Calculated properties

Within r²SCAN, O at a vacancy trap on the Nb sublattice of NbB2 (niobium diboride) (space group P6/mmm, hexagonal) (O next to 2 B) (remark: not checked against measurements; the real crystal is probably full of vacancies, unlike this ideal one) is found to have a vacancy trapping energy of interstitial oxygen neglecting zero-point energy (positive when trapping is favorable) of 1.24 eV and a vacancy trapping energy of interstitial oxygen with zero-point correction (positive when trapping is favorable) of 1.26 eV.
Within r²SCAN, a beryllium substitutional on hafnium (Be_Hf) in baddeleyite-type hafnium dioxide (charge 0, atom: Be with 3 O at 1.54 to 1.62 Å and 1 Hf at 2.78 Å, part of the defect) (remark: metastable, as the same atoms form a lower defect) is found to have a ground-state q_Bader(Be) of 1.73 e.
Within PBEsol, the band of the C-C stretch of CH bonded to two C and Ru (mixed with the bend of CH bonded to two C and Ru; the lower in wavenumber of 2 such; 2 modes per cell) at the reacting site before the step O-Ru(EtCp)* + N2H4 → O-Ru(NHNH2)* + EtCpH (earlier: Ru(EtCp)(dmpd) binds at O-H and loses dmpd as Hdmpd; dmpd = 2,4-dimethylpentadienyl) on SiO2(101) (α-cristobalite, 4.9 single silanols/nm²) (1.6 nm² cell) (remark: not checked against measurements; another conformer than in r2SCAN+rVV10) is found to have an integrated IR absorption intensity per cell, polarised along the surface normal of 0.6 km/mol.
gaseous MoCl2(NCMe) (name: (acetonitrile)dichloromolybdenum) was studied in CCSD(T)//ωB97X-D3(BJ) (remark: not checked against measurements; a ground state's spin is unsure; the ion may have a lower form), where its adiabatic electron affinity (EA_a) equals 1.76 eV.
the elementary step CH3CH(CH3)OH* → CH3C(CH3)OH* + H* on the Ir(111) surface precovered by 2.5 Me-amd nm⁻² (1.61 nm² cell, Me-amd: N,N'-dimethylacetamidinate) was studied in harmonic transition-state theory on optB88-vdW//rev-vdW-DF2 (remark: the same calculation in rev-vdW-DF2 missed its lab check on clean surfaces' barriers; any barrier to entering the layer is left out; may be too fast, as any rise to the separated fragments isn't counted), where its log10 of the probability of reaction per impinging gas molecule at 300 °C, provided the layer does not block it equals -5.0.
Within optB88-vdW on rev-vdW-DF2 geometries, an ordered monolayer of the phosphonic acid C10H6F17O3P (R-PO(OH)2 → RPO3H* + ½ H2, R = 1H,1H,2H,2H-perfluorodecyl) on clean tantalum (110) surface (3.26 molecules per nm², 1 per cell) (remark: this kind of calculation missed its lab check; such changes were mostly too negative; noisy by about 0.05 eV) is found to have a coating-induced work function change of -2.16 eV.
substitutional zinc (Zn_Hf) near the interface in an amorphous HfO2-on-InGa3Zn2O8 stack, both layers amorphous (1.7 Å into the amorphous HfO2 from interface 1, at a site bonded to 6 O) was studied in r²SCAN (remark: one site in one model; a metastable level in HSE06; involves a charge at which the stack's own anions bond to each other; not converged with the cell's size; the same calculation in HSE06 missed its lab check), where its 0/-1 CTL referenced to the VBM of amorphous InGa3Zn2O8 equals 1.54 eV.
Within HSE06, the calcium-hydrogen pair (Ca_Al–H_i) in alpha-aluminium oxide (charge -1, spin 1/2, about C1 symmetry, nucleus: Al with 6 O at 1.84 to 1.98 Å and 1 H at 1.91 Å, 1.91 Å from the atom with the most spin) (remark: this charge is never the stable one) is found to have an e²qQ/h of ²⁷Al of -3.54 MHz, a nuclear quadrupole coupling asymmetry η of 0.51, a net unpaired spin inside the atomic Voronoi polyhedron of 0.004 electrons, a PAW-sphere s spin population of the atom of -0.003 electrons and a N_d↑ − N_d↓ in the atom's PAW sphere of 0.006 electrons.
Within r²SCAN+rVV10, an MFM capacitor at V = 0 (film: Pca21 Hf0.5Zr0.5O2 (001), both electrodes: IrO2 (100) with O termination) (8 cation planes thick, ordered alloy, rutile IrO2 strained to fit the film, abrupt single-domain model, polarization counted from cubic fluorite, with 1 O added for each outermost cation at its top interface, polarized away from the top interface, at the interface that the polarization points away from) (remark: not checked against measurements; the film became distorted at an interface; the film reconstructed here) is found to have an areal number density of oxygen–oxygen contacts between film and electrode of 3.8 per nm², a d_min(film O–electrode O) of 1.43 Å, an average oxygen–oxygen contact distance between the film and the electrode of 1.45 Å, a 2D density of O(film)···Ir(electrode) close contacts of 7.6 per nm², a minimum distance between O in the film and Ir in the electrode of 1.85 Å and a mean separation of film O and electrode Ir atoms in contact across the interface of 1.95 Å.
The phosphorus-vacancy pair (P_Si–v_Si) in 4H-carborundum (on the hexagonal site of Si and the quasi-cubic site of Si, net spin 2 μB at charge +1 and 3 μB at charge 0, in a metastable form at charge +1) was studied in r²SCAN (remark: the same atoms are lower as another defect; may be a broken-symmetry spin state; the spin is unsure; such barriers missed their lab check, and real ones can be far lower), where its classical hole capture barrier at charge 0 from the configuration coordinate diagram equals 0.03 eV and its Marcus hole-capture barrier, q = 0 equals 0.03 eV.
Within r²SCAN, a Zn atom (bonded to 4 O; 3.83 Å from the defect) at an O vacancy with one H 2.7 Å away (charge -1; as H on metal; the missing O was bonded to 3 In and 1 Zn; the metals nearest to the vacant site are In at 1.5 Å, In at 2.1 Å, Zn at 2.2 Å, In at 2.4 Å and In at 3.7 Å) in amorphous indium-zinc oxide (2:1 In:Zn) (remark: not checked against measurements; a learned potential made the glass; it may ionize in a larger cell; metals trap two of the electrons, and in HSE06 such forms are almost never as stable as charge +1; without the cell's charged background, about 0.2 eV higher per unit of positive charge; with the core hole its sign may differ) is found to have an initial-state Zn 1s core-level binding energy shift relative to the Zn average in the defect-free film of 0.16 eV and an initial-state zinc 1s core-electron binding energy minus that of the same atom without the defect of 0.00 eV.
The recoil ejection of H from the surface of H-covered Si(111) (one H on each first-layer Si) after incorporating 3.5 HF units per nm² of surface (kick along the outward normal to the H atom, which has 1 H-Si bond to the surface and is outermost, 1.15 nm² cell at 0 K, one trajectory after a recoil of 4.511 eV) was studied in r²SCAN molecular dynamics, where its change in potential energy ΔU at t = 1.87 fs equals 0.63 eV, its change in potential energy ΔU at t = 4.01 fs equals 1.87 eV, its change in potential energy ΔU at t = 6.72 fs equals 2.95 eV, its change in potential energy ΔU at t = 10.25 fs equals 3.46 eV and its change in potential energy ΔU at t = 16.19 fs equals 3.81 eV.